DFT results

SrFeO2Cl (Pnna) by DFT-r2SCAN -> V/N 17 Å3/atom
POCl3 (Pnma) by r2SCAN+D4 -> V/N 26 Å3/atom
RaBa2Mn2O8 (R-3m) by DFT-r2SCAN -> V/N 16 Å3/atom
Zr3Ni2S2 (R-3m) by DFT-r2SCAN -> V/N 17 Å3/atom